| Crystal | Space group | Case | Method | Remark | Result |
|---|---|---|---|---|---|
| PrMgPb6 | Fm-3m | element: Mg | PBEsol, harmonic | - | lowest optical phonon at Γ (negative if imaginary) by PBEsol 25 cm⁻¹; highest phonon at Γ without the LO shift by PBEsol 125 cm⁻¹; lowest phonon among the waves that double the cell (negative if imaginary) by PBEsol 22 cm⁻¹; most imaginary phonon (negative, or 0 if there is none) by PBEsol 0 cm⁻¹; top of the phonon spectrum by PBEsol 125 cm⁻¹; mean phonon frequency by PBEsol 65 cm⁻¹ |
| CdIrF₆ | R3̄ | - | DFT-r2SCAN | the magnetic order is undecided | largest atomic moment 0.52 μB; magnetisation 0.10 T; lead of parallel spins over the best other order 0.0 meV per magnetic atom |
| rock-salt LaTe | Fm-3m | - | r²SCAN, harmonic | - | lowest optical phonon at Γ (negative if imaginary) by r2SCAN 148 cm⁻¹; highest phonon at Γ without the LO shift by r2SCAN 148 cm⁻¹; lowest phonon among the waves that double the cell (negative if imaginary) by r2SCAN 47 cm⁻¹; most imaginary phonon (negative, or 0 if there is none) by r2SCAN 0 cm⁻¹; top of the phonon spectrum by r2SCAN 148 cm⁻¹; mean phonon frequency by r2SCAN 98 cm⁻¹ |
| Cs₂AgBiI₆ | P3̄m1 | - | r²SCAN+rVV10 | - | energy of formation -1.00 eV/atom |
| V2B3 | Cmcm | no spin | DFT-r2SCAN | - | density 5.42 g/cm³; cohesive energy 6.43 eV/atom; states at Fermi level 0.39 per eV per atom |
| CdAu(CN)₃ | P2₁/m | - | DFT-r2SCAN | - | net moment 0.00 μB/atom |
| trirutile CoSb₂O₆ | - | - | r²SCAN+U+rVV10 | - | density 6.55 g/cm³; energy above competing phases -135 meV/atom |
| LiAlSiS4 | I-4 | - | G₀W₀@r²SCAN | - | least direct gap by G0W0 from r2SCAN 5.11 eV; excess of the least direct gap over the band gap by G0W0 from r2SCAN 0.03 eV |